Computed values

DFT-PBEsol gives indium-site beryllium in ZB indium(III) arsenide (charge state -1) a distance between Be and its 4 nearest As neighbours of 2.33 Å.